DFT results

HSE06+D3(BJ) run on InGaBi₂S₂ (indium gallium bismuth sulfide) (Cm, No. 8) finished: volume per atom = 26.4 Å^3/atom
SCAN run on BeZnS₂ (beryllium zinc sulfide) (P4̄m2, No. 115), under an applied pressure of 6 GPa finished: volume per atom = 15.8 Å^3/atom
DFT (LDA) run on YInSe₂ (yttrium indium selenide) (R3̄m, No. 166) finished: volume per atom = 26.2 Å^3/atom
MACE-MPA-0 (machine-learned potential) run on Zn2HfO4 (Cmmm) finished: volume per atom = 12.3 Å^3/atom
r2SCAN+rVV10+SOC run on PbSSeSn (P2/m, No. 10), +0.8% isotropic strain within the (010) plane finished: volume per atom = 26.6 Å^3/atom
HISS run on Ag₂CuAl intermetallic (P4mm, No. 99) finished: volume per atom = 15.4 Å^3/atom
vdW-DF3-opt1 run on Ge7S2SeTe4 (R3m) finished: volume per atom = 24.1 Å^3/atom
DFT-r2SCAN run on AlBGaInP₄ (Pm, No. 6) finished: volume per atom = 19.3 Å^3/atom